| Crystal | Space group | System | Theory | Remark | Highest zone-center phonon [cm⁻¹] |
|---|---|---|---|---|---|
| KSbTe2 | R3m | - | PET-OMat-S (machine-learned potential) | without LO-TO splitting | 150 |
| Ti₃Se₂Te₄ | P-3m1 | - | HSE06+D3(BJ) | without LO-TO splitting | 331 |
| C₁₀H₈Br₂Cl₂N₂Pd | P-1 | 0.5 GPa | rVV10 | without LO-TO splitting | 3143 |
| MgInFeCl₆ | P312 | - | MACE-MPA-0 (machine-learned potential) | without LO-TO splitting | 240 |